Task: estimate the r2SCAN+rVV10//rev-vdW-DF2 result for SiI3CH2CHCH2* on Si-terminated CoSi2(111) (remark: the same calculation in rev-vdW-DF2 missed its lab check).
Answer: adsorption energy E_ads (negative = bound) -1.24 eV and formation energy w.r.t. CH4(g) + SiH4(g) + HI(g) + H2(g) -0.17 eV

Task: estimate the r2SCAN+rVV10 result for wurtzite GaN with Ca on 16.7% of the cation sites and Si on 16.7% of the cation sites ((0001) film at +2% biaxial strain, one quasi-random Ga32Ca8Si8N48 cell, single domain) (remark: this method missed its lab check).
Answer: piezoelectric strain coefficient d33,f of a clamped thin film, normal to the film plane 4.15 pm/V

Q: What does harmonic transition-state theory on rev-vdW-DF2 give for the reaction Rh(Me-amd)* → Rh* + Me-amd* on Al/Rh-terminated RhAl(110) (Me-amd: N,N'-dimethylacetamidinate) (remark: this method missed its lab check on barriers)?
A: The log10 of the rate constant of the forward reaction in s⁻¹ at 200 °C is 12.0, the log10 of the rate constant of the forward reaction in s⁻¹ at 300 °C is 12.1, the log10 of the rate constant of the forward reaction in s⁻¹ at 400 °C is 12.2 and the log10 of the reverse reaction rate per site in s⁻¹ at unit coverages and 300 °C is 10.9.

Task: estimate the r2SCAN+rVV10 result for the band of the C-C stretch of CH bonded to two C and Ru (mixed with the bend of CH bonded to two C and Ru; the highest in wavenumber of 4 such; 2 modes per cell) at the reacting site after the step aniline → NHPh* + H* (aniline dissociates at a bond to H) on bare Ru(0001) (1.0 nm² cell) (remark: the product may have lower forms).
Answer: ⟨d⟩ of the stretching bonds 1.440 Å, longitudinal Cartesian force constant between the bonded atoms 25.3 eV/Å² and proportion of the band due to the named motion 49 %

Q: What does HSE06 on r2SCAN geometries give for an O atom (bonded to 2 In and 2 Ga; to 2 In and 1 Ga without the defect; 3.41 Å from the defect) at an O vacancy holding one H (charge +1; as H on metal; the missing O was bonded to 2 Ga and 1 Zn; nearest metals Ga at 1.8 Å, Ga at 2.0 Å, Zn at 2.7 Å, Zn at 2.9 Å and Zn at 3.2 Å) in amorphous InGaZnO4 (cooled at 3 K/ps) (remark: such values missed their lab check; a learned potential made the glass)?
A: The ¹⁷O QCC (C_Q) is -2.37 MHz.

Q: What does r2SCAN with semicore states give for an O atom (bonded to 2 In and 2 Zn at 2.05 to 2.19 Å) in amorphous 5:1:3 indium-gallium-zinc oxide (defect-free quenched configuration #1) (remark: such values missed their lab check; a learned potential made the glass; the sign means little, as η is near 1)?
A: The ¹⁷O QCC (C_Q) is 2.44 MHz.

Task: estimate the r2SCAN+rVV10 result for polar orthorhombic Hf0.5Zr0.5O2 with Ti substituting for 6.25% of the cations ((111) epitaxial film, biaxial strain of +3%, alloy modelled by one Hf15Zr15Ti2O64 SQS, spatially uniform switching via a tetragonal structure) (remark: not checked against measurements).
Answer: ΔE_sw (switching barrier) 29.4 meV per formula unit, reaction energy of polarization switching, E_final − E_initial, without dopant rearrangement 7.4 meV per formula unit, half the switched polarization along c 39.7 μC/cm2 and out-of-plane P_s 22.5 μC/cm2

Q: What does DD-r2SCAN give for a rhodium substitutional (RhSi) in c-Si (lowest-energy configuration for each charge state)?
A: The Ω_rel for q = +1 with E_F at the valence-band maximum is -3.2 Å^3, the relaxation volume in charge state +1 with the Fermi level at the conduction band minimum is -6.0 Å^3, the strain derivative of the defect formation energy, dE_f/dε, for biaxial tension in the (001) plane, q = +1, E_F at the VBM is 25 meV/% and the strain coefficient of the formation energy for uniaxial stress along [110], tension positive, charge state q = +1, E_F = VBM is 12 meV/%.

Task: estimate the r2SCAN molecular dynamics result for the recoil ejection of Mo from the surface of initially clean Mo(110) with 3.6 H atoms added per nm² (kick along the outward normal to the Mo atom, which has 10 Mo-Mo and 1 Mo-H bonds to the surface and lies 1.07 Å below the highest atom, 0.84 nm² cell at 0 K, one trajectory after a recoil of 8.206 eV).
Answer: attractive force drawing Mo back to the surface after 134.99 fs 0.94 eV/Å, attractive force drawing Mo back to the surface after 172.39 fs 0.48 eV/Å and attractive force drawing Mo back to the surface after 216.39 fs 0.24 eV/Å

Q: What does RPBE ΔSCF on r2SCAN+rVV10 geometries give for a C atom (bonded to 2 C and N; one of 2 alike) of intact adsorbed benzotriazole on clean (001)-oriented C54 TiSi2 surface (areal coverage of 0.64 per square nanometer) (remark: not checked against measurements; the thin slab distorts; the surface is metastable, as it has a lower form)?
A: The core-level C 1s binding-energy shift (relative to C bonded to N and 2 C in gaseous benzotriazole, 1.38, 1.40 and 1.41 Å from its heavy neighbours, after adding the adsorbate-free surface's work function) is -1.76 eV.

Task: estimate the dielectric-dependent range-separated hybrid r2SCAN result for S-substitutional Se in freestanding ML 1T-PtS2 (remark: a charge is only barely stable; such values missed their lab check).
Answer: (+/0) thermodynamic transition level above the valence band edge 0.03 eV, (+/0) thermodynamic transition level below the conduction band edge 3.13 eV and (+1/0) transition level referenced to vacuum -7.24 eV

Task: estimate the r2SCAN+rVV10 result for the reaction HfCl4 → HfCl3* + Cl* at a full inhibitor layer of pyrrole (bound by pyrrole → C4H4N* + ½ H2; 4.0 per nm²) on bare Cu(111) surface (1.48 nm² supercell) (remark: not checked against measurements; the inhibitors move aside, over an unknown barrier).
Answer: reaction energy before product desorption, relative to the separated reactants -1.15 eV